Compound, Symmetry, Case, Theory, Remark, Result
Ba(OH)Br (barium hydroxide bromide), "Pnma, orthorhombic", nitrogen-on-oxygen substitution (N_O), hybrid DFT (HSE06), -, E(+2/+1) - E_VBM 1.44 eV; E_CBM - E(+2/+1) 4.31 eV; E(+1/0) - E_VBM 2.62 eV; donor ionization energy (+1/0) 3.12 eV; acceptor ionization energy (0/−1) 3.25 eV; E_CBM - E(0/−1) 2.50 eV
Rb2CuTaSe4, Fddd, F on Se's site, r²SCAN+rVV10 with HSE06 band edges, -, ZPL energy for hole capture by the 0 charge state 1.70 eV; reorganisation energy λ for hole capture by a centre of charge 0 0.61 eV; average phonon energy ⟨ħω⟩ for hole trapping at a defect of charge 0 23 meV; lower bound on the Huang–Rhys factor S for hole capture in charge state 0 27.0; classical energy barrier for hole capture by multiphonon emission at charge 0 0.48 eV; peak emission energy Eem for hole capture at charge 0 (if radiative) 1.09 eV
calcite-type iron(III) borate, "R-3c, rhombohedral", "(01-12) surface plane, terminated by a half-occupied layer of BO over O", r²SCAN+U, -, outward displacement of the outermost O atoms relative to the slab centre -0.19 Å; outward displacement of the outermost B atoms relative to the slab centre -0.58 Å
BaCaP2Zn, "Cmc21, orthorhombic", "lanthanum-on-barium substitution (La_Ba), in the growth that favours it most", r²SCAN+rVV10 with HSE06 band edges, -, formation energy E_f of the defect with charge +1 for a Fermi level at the top of the valence band -0.25 eV; formation energy E_f of the defect with charge 0 for a Fermi level at the top of the valence band 0.92 eV
Ca2HfO6Zr, "P21/c, monoclinic", aluminum-on-zirconium substitution (Al_Zr), r²SCAN with HSE06 band edges, -, number of unpaired electrons per defect of charge +2 1; number of unpaired electrons per defect of charge +1 0.00; number of unpaired electrons per defect of charge 0 1; number of unpaired electrons per defect of charge -1 0.00
AgCu2SbTe4, "I-42m, tetragonal", "(101) surface plane, terminated by a half-occupied layer of Te over Ag and, on the other side, terminated by a half-occupied layer of Te over Cu, Te and Sb", r²SCAN+rVV10, -, surface energy averaged over both terminations 0.45 J/m²; mean surface stress (fxx + fyy)/2 (tension positive) 0.6 N/m
diamond cubic Si, Fd-3m, Sn on Si's site next to interstitial F, hybrid DFT (HSE06), -, binding energy of the complex for (Sn_Si–F_i)^+1 from Sn_Si^0 + F_i^+1 (positive if bound) -0.12 eV; binding energy of the complex for (Sn_Si–F_i)^-1 from Sn_Si^0 + F_i^-1 (positive if bound) 0.08 eV
Ba12V4O19, C2/m, "(111) surface, ending in O over 2 O and, on the other side, ending in 2 O over Ba and BaO2", DFT (r2SCAN), -, surface energy averaged over both terminations 0.57 J/m²; mean surface stress (fxx + fyy)/2 (tension positive) 0.2 N/m
CaNi2O5, "Pmmn, orthorhombic", "(011) surface plane, terminated by O over Ni (out of NiO), O and NiO, from the bulk band edges", hybrid DFT (HSE06), -, E_vac − E_CBM 4.62 eV
LaNiSi, "I41md, tetragonal", "(001) surface plane, terminated by Ni over Si", DFT (r2SCAN), -, work function φ 4.37 eV
CGaHf2, "R-3m, rhombohedral", "(0001) surface plane, terminated by Ga over Hf", DFT (r2SCAN), -, work function φ 4.45 eV
ordered In0.875Ga0.125P, "F-43m, cubic", phosphorus on the gallium site (P_Ga), DD-RSH-CAM, further charges may be stable, E(+2/+1) - E_VBM 0.79 eV; E_CBM - E(+2/+1) 0.67 eV; E(+1/0) - E_VBM 1.01 eV; donor ionization energy (+1/0) 0.45 eV
AlCuMg2Se4, "I-42m, tetragonal", "(101) surface plane, terminated by a half-occupied layer of Cu over Se, from the bulk band edges", DFT (r2SCAN), -, E_vac − E_CBM 3.49 eV
FeIr3, Pm-3m, "neutral Ir vacancy, Ir-rich", DFT (r2SCAN), -, unrelaxed formation energy E_f 1.89 eV; total magnetic moment change ΔM 0.4 μ_B
LaV0.75As0.25O4, "P21/c, monoclinic", random substitutional alloy, hybrid DFT (HSE06), -, computed E_gap with SO coupling 5.23 eV; computed minimum direct energy gap 5.38 eV; computed bowing parameter b of the energy gap 2.58 eV
Eu3InO, Pm-3m, dilute Al solute, r²SCAN+rVV10, it replaces In, solution energy at the solubility limit 0.00 eV; volume difference relative to the pure host -3.4 Å³ per solute atom
CoIrTe4, P2/m, -, r²SCAN+rVV10, -, E_exf 41.8 meV/Å²; exfoliation energy per atom 179 meV atom⁻¹; single-layer electronic density of states at the Fermi energy 0.55 per eV per atom; Φ_monolayer 5.13 eV; overall nucleus-to-nucleus thickness of the 2D sheet 3.01 Å
sinoite (disilicon dinitride oxide), -, defect pair of an aluminum-on-silicon substitution and oxygen on the nitrogen site (Al_Si–O_N), DFT (r2SCAN), the host may rearrange around Al_Si–O_N(-2), binding energy of the complex for (Al_Si–O_N)^-2 from Al_Si^-1 + O_N^-1 (positive if bound) -0.30 eV
PKU-5 (Al4B6O15), -, interstitial H, DD-RSH-CAM, -, E(+1/−1) - E_VBM 5.87 eV; E_CBM - E(+1/−1) 4.56 eV
CdCON2H4Cl2, P-1, "S on N's site, site 2i at 0.48 0.06 0.8", r²SCAN+rVV10 with HSE06 band edges, -, E(+1/−1) - E_VBM 3.26 eV; E_CBM - E(+1/−1) 1.99 eV
CuNiCr2O8, C2/m, "(110) surface, ending in O over Cr and 3 O", r²SCAN+U, -, outward displacement of the outermost O atoms relative to the slab centre -0.08 Å
TiW, "Pmmn, orthorhombic", "(001) surface plane, terminated by TiW over W", DFT (r2SCAN), -, work function φ 4.69 eV
Ag2HgSiS4, Pmn21, "F on S's site, site 2a at 0 0.39 0.87, in the growth that favours it most", r²SCAN with HSE06 band edges, -, formation energy (EF = Eg/2) 0.69 eV
ordered Hf0.75Ti0.25O2, "P-1, triclinic", -, DFT (r2SCAN), -, formation energy -3.65 eV atom⁻¹
ZnTiF6 (zinc fluorotitanate), "R-3, rhombohedral", excess electron self-trapped as a small polaron, DFT (r2SCAN), -, polaron stabilization energy 1.21 eV; depth of the level below the bottom of the conduction band 2.44 eV; lattice distortion energy 1.23 eV; hopping energy barrier E_hop 0.39 eV
YF3 (yttrium(III) fluoride), "P-3c1, trigonal", calcium-on-yttrium substitution (Ca_Y), r²SCAN with HSE06 band edges, further charges may be stable, emission bandwidth at room temperature for electron capture by a center of charge 0 1.05 eV
Hf2Zn, "I4/mmm, tetragonal", "neutral hafnium vacancy defect (v_Hf), Hf-rich", DFT (r2SCAN), ends as Zn on Hf's site beside a vacancy of Zn, formation energy E_f 2.28 eV
wurtzite AlN, P63mc, C on N's site next to Ge on Al's site, hybrid DFT (HSE06), -, E(+1/0) - E_VBM 0.90 eV; donor ionization energy (+1/0) 4.70 eV; E(0/−2) - E_VBM 5.41 eV; E_CBM - E(0/−2) 0.19 eV
δ-tantalum(III) nitride, -, isolated Si impurity, DFT (r2SCAN), it replaces Ta; with a chemical potential of -0.6 eV for the replaced atom, solution enthalpy referenced to the pure solute element -0.02 eV
BaMn(CO3)2 (barium manganese carbonate), "R-3, rhombohedral", "(01-12) surface plane, terminated by O over C, O, O and BaMn", r²SCAN+U, -, site-projected magnetic moment of the outermost Mn atoms 4.19 μ_B
AlFeMnTa, "F-43m, cubic", "(100) surface plane, terminated by MnFe over TaAl and, on the other side, terminated by TaAl over MnFe", DFT (r2SCAN), -, surface energy averaged over both terminations 2.29 J/m²; mean surface stress (fxx + fyy)/2 (tension positive) 3.2 N/m
CdTe (cadmium(II) telluride), -, defect pair of a sodium-on-cadmium substitution and a tellurium vacancy defect (Na_Cd–v_Te), DFT (r2SCAN), -, E(+1/−1) - E_VBM 0.92 eV